Calculated properties

When CsAsF6 [P3m1] is calculated with PBE0, the calculated band gap is 9.22 eV.

When HfVGe [P4/nmm, no. 129] is calculated with r²SCAN, the volume is 16.4 Å³ per atom.

When BaNiAs₂ [Cmcm, no. 63] is calculated with HSE06, the calculated band gap is 0.83 eV.

We ran r²SCAN on ordered Cs₀.₅K₀.₅TlF₃ [Fm-3m, no. 225] and found that its shear modulus is 16 GPa and its Young's modulus is 43 GPa.

We ran r²SCAN on PdCuAu [I4mm, no. 107] and found that its volume is 14.6 Å³ per atom.

When Rb₃VO₄ [I-42m, no. 121] is calculated with r2SCAN+rVV10, the density is 3.76 g/cm³, the energy above competing phases is 74 meV/atom and the cohesive energy is 4.67 eV/atom.

When LiAlOs2O8 [Cmmm] is calculated with r²SCAN, the density is 7.44 g/cm³, the cohesive energy is 5.35 eV/atom and the states at Fermi level is 0.17 per eV per atom.

When Pb₉C₃₆ClF₁₇ [P1, no. 1] is calculated with r2SCAN+rVV10, the density is 5.49 g/cm³, the energy above competing phases is 19 meV/atom, the cohesive energy is 6.18 eV/atom and the states at Fermi level is 0.00 per eV per atom.